Simulation summary

Formula & Space group & System & Functional & Remark & Result \\
\hline
YCoAl$_{2}$(100) surface & Cmcm & YCoAl$_{2}$-terminated, with YCoAl$_{2}$ beneath & DFT (r2SCAN) & - & work function 4.1 eV \\
CsVF$_{4}$(010) surface & P2/c & Cs-terminated, with Cs and 4 F beneath & r²SCAN+U & - & moment within spheres of topmost atoms (V) 1.50 μB \\
TiO2(B) & C2/m & Ga on Ti's site, site 4i at 0.19 0 0.78 & r²SCAN with HSE06 band edges & further charges may be stable & zero phonon line (electron capture at charge 0) 3.29 eV; relaxation energy (electron capture at charge 0) 1.30 eV; mean phonon energy (electron capture at charge 0) 63 meV; lower bound on the Huang Rhys factor (electron capture at charge 0) 20.5; classical barrier to nonradiative capture (electron capture at charge 0) 0.77 eV; emission peak if radiative (electron capture at charge 0) 1.99 eV \\
alpha-Al2O3 & R-3c & C on Al's site next to Si on Al's site & hybrid DFT (HSE06) & C_Al–Si_Al(-2) has rearranged away from the named sites; the host may rearrange around C_Al–Si_Al(-2) & transition level above valence band (-1/-2) 5.72 eV; transition level below conduction band (-1/-2) 2.38 eV \\
chalcopyrite Ga$_{0.5}$Al$_{0.5}$N & - & aluminum interstitial & r²SCAN with HSE06 band edges & further charges may be stable & unpaired electrons (charge +3) 0.00; unpaired electrons (charge +2) 1 \\
β-Si3N4 & P63/m & C on Si's site next to interstitial O & PBE0 & C_Si–O_i(-4) can rearrange into a lower defect; some electrons of C_Si–O_i(-4) may be the host's own; C_Si–O_i(-4) may not be converged; some electrons of C_Si–O_i(-6) may be the host's own; C_Si–O_i(-6) may not be converged; C_Si–O_i can rearrange into a lower defect & transition level above valence band (-4/-6) 6.17 eV \\
AgHg$_{2}$AlTe$_{4}$ & I-42m & - & r²SCAN+rVV10 & - & energy above hull 2 meV/atom; cohesive energy 2.58 eV/atom; density 6.70 g/cm³; formation energy with spin-orbit coupling -0.281 eV/atom \\
CdGa4As4Se & R3m & Se vacancy, in the growth that favours it most & r²SCAN with HSE06 band edges & - & formation energy with Fermi level in mid gap 0.71 eV \\
Y$_{4}$Ga$_{2}$O$_{9}$ & P2$_{1}$/c & oxygen interstitial & r²SCAN with HSE06 band edges & - & transition level above valence band (+1/0) 0.89 eV; transition level below conduction band (+1/0) 4.45 eV; transition level above valence band (0/-2) 2.43 eV; transition level below conduction band (0/-2) 2.91 eV \\
Al$_{2}$S$_{3}$ (aluminium sulphide) & R-3c & (01-12)-oriented surface, S-terminated, with Al beneath & DFT (r2SCAN) & - & outer atoms move out from slab middle (S) 0.06 Å \\
ThCr2Si2-type BaCo$_{2}$As$_{2}$(001) surface & I4/mmm & terminated by half a layer of Ba, with As beneath & DFT (r2SCAN) & - & surface energy 0.7 J/m² \\
CdZnGe$_{2}$P$_{4}$ & I-4 & lithium atom occupying a zinc lattice site & DD-RSH-CAM & - & transition level above valence band (0/-1) 0.03 eV; transition level below conduction band (0/-1) 1.89 eV \\
SnHgCu2SeS3 & #8 & substitutional fluorine impurity at the selenium site (F_Se) & r²SCAN with HSE06 band edges & - & transition level above valence band (+1/0) 0.61 eV; transition level below conduction band (+1/0) 0.01 eV \\
CsMgCl3·6H2O & C2/c & (001) surface, ending in half a plane of CsCl2 over H & DFT (r2SCAN) & - & filled surface states above valence top 0.51 eV; tensile surface stress averaged over directions 0.2 N/m \\
Ba$_{4}$Nb$_{2}$O$_{9}$ & P6$_{3}$/m & potassium atom occupying a barium lattice site, site 4f at 1/3 2/3 0.14 & r²SCAN with HSE06 band edges & further charges may be stable & zero phonon line (electron capture at charge 0) 4.11 eV; relaxation energy (electron capture at charge 0) 1.53 eV; mean phonon energy (electron capture at charge 0) 49 meV; classical barrier to nonradiative capture (electron capture at charge 0) 1.09 eV; emission peak if radiative (electron capture at charge 0) 2.58 eV; emission width at 300 K (electron capture at charge 0) 0.75 eV \\
Mg8Pd2Zn & C2/m & (201) surface, ending in Mg over Mg and Mg & DFT (r2SCAN) & - & outer atoms move out from slab middle (Mg) -0.28 Å \\
AlTiN$_{2}$ & P4/mmm & nitrogen vacancy hopping, path: the easiest that leads in all three directions & r²SCAN on a learned potential's paths & - & migration barrier in all three directions 4.32 eV \\
Te$_{2}$SO$_{7}$ & Pmn2$_{1}$ & chlorine atom occupying an oxygen lattice site, site 2a at 0 0.71 0.67, in the growth that favours it most & r²SCAN+rVV10 with HSE06 band edges & The perfect crystal gains by a distortion that a defect or a carrier set off in another calculation, so it is probably unstable at 0 K, and these numbers are for the undistorted form & formation energy with Fermi level in mid gap 1.33 eV \\
Bi$_{3}$FeO$_{6}$(100) surface & Cmc2$_{1}$ & Bi-terminated, with O beneath & r²SCAN+U & - & outer atoms move out from slab middle (Bi) -0.19 Å \\
AlTi7N8 & Fm-3m & dilute P solute & DFT (r2SCAN) & it replaces N; with a chemical potential of -2.84 eV for the replaced atom & heat of solution from its element 1.74 eV \\
monoclinic As2Se3 & P21/c & (021) surface, ending in 2 Se over As & r²SCAN+rVV10 & - & empty surface states below conduction bottom 0.48 eV; tensile surface stress averaged over directions 0.5 N/m \\
ordered Hf$_{0.5}$Zr$_{0.5}$O$_{2}$ & Pc & pair made of a zirconium monovacancy and a tantalum atom occupying a hafnium lattice site, an ordered alloy & DFT (r2SCAN) & some electrons of Ta_Hf–v_Zr(-7) may be the host's own; Ta_Hf–v_Zr(-7) may not be converged; Ta_Hf–v_Zr can rearrange into a lower defect & transition level above valence band (-4/-7) 4.72 eV \\
HfO$_{2}$ (hafnium dioxide) & Pca2$_{1}$ & pair made of a strontium atom occupying a hafnium lattice site and an aluminum atom occupying a hafnium lattice site & DFT (r2SCAN) & - & binding energy (positive if they attract) (Al_Hf(-1) + Sr_Hf(-2) → Al_Hf–Sr_Hf(-3)) 0.11 eV \\
YAlO3 & Pnma & Y vacancy & r²SCAN with HSE06 band edges & - & zero phonon line (electron capture at charge -2) 5.28 eV; relaxation energy (electron capture at charge -2) 1.23 eV; mean phonon energy (electron capture at charge -2) 66 meV; lower bound on the Huang Rhys factor (electron capture at charge -2) 18.6; classical barrier to nonradiative capture (electron capture at charge -2) 3.33 eV; emission peak if radiative (electron capture at charge -2) 4.05 eV \\